| crystal | space group | method | result |
|---|---|---|---|
| Sr₃GeTe₄ | Pmn2₁ | r2SCAN+rVV10 | electron mass (along b) 0.25 m_e; electron mass (along c) 0.26 m_e |
| SnNiZnF₆ | P312 | r2SCAN+U | electron mass (in the ab plane) 6.1 m_e; electron mass (along c) 3.8 m_e |